DFT results

We ran r2SCAN on the N_O defect in a-In-Ga-O (In/Ga = 1/2) (charge +1, as N bonded to an O, with O bonded to Ga at 1.95 Å, In at 2.09 Å, and N bonded to Ga at 1.88 Å, Ga at 1.88 Å, In at 2.48 Å) (remark: a learned potential made the glass) and found that its O–N bond distance is 1.514 Å, its highest harmonic LVM wavenumber of the defect in a rigid host is 845 cm⁻¹, its q$_{Bader}$ of that O is -0.89 e and its q$_{Bader}$ of that N is -0.97 e.
When the N_O defect in a-In-Zn-O (In/Zn = 1/3) (charge +1, as N bonded to an O, with O bonded to Zn at 2.01 Å, Zn at 2.15 Å, In at 2.25 Å, and N bonded to Zn at 1.87 Å, Zn at 1.97 Å, Zn at 1.99 Å) is calculated with r2SCAN (remark: a learned potential made the glass), the O–N bond distance is 1.538 Å, the highest harmonic LVM wavenumber of the defect in a rigid host is 741 cm⁻¹, the q$_{Bader}$ of that O is -0.92 e and the q$_{Bader}$ of that N is -0.86 e.